Simulation summary

formula & space group & system & method & remark & Fermi contact term for ⁶⁹Ga [MHz] & ⁶⁹Ga anisotropic hyperfine parameter b (A∥ = a + 2b) [MHz] \\
\hline
wurtzite GaN & P63mc & Cr on Ga's site, charge +1, spin 1, about C3v symmetry, nucleus: Ga with 4 N at 1.94 to 1.95 Å, 5.52 Å from the atom with the most spin, mean of 3 alike & DD-PBE0 on HSE06 geometries & the isotropic part lacks core polarization & 1.10 & 0.12 \\